Simulation summary

- aluminum nitride (AlN) [P63mc, hexagonal], ordered substitutional alloy with B occupying 1/4 of the Al sites, wurtzite structure, neutral Al3BN4 cell of symmetry Cm, B fills whole (0001) planes, in tension along [0001], other stresses relaxed: r2SCAN meta-GGA (remark: the cell distorts with no load, and only one orientation of that was followed; B has broken a bond, so the cell is no longer wurtzite) interatomic distance of the most elongated Al-N neighbor pair at 12.5% strain in tension 2.076 Å, interatomic distance of the most elongated Al-N neighbor pair at 15% strain in tension 2.148 Å, interatomic distance of the most elongated Al-N neighbor pair at 17.5% strain in tension 2.249 Å, interatomic distance of the most elongated Al-N neighbor pair at 18.8% strain in tension 2.298 Å, interatomic distance of the most elongated Al-N neighbor pair at 20% strain in tension 2.362 Å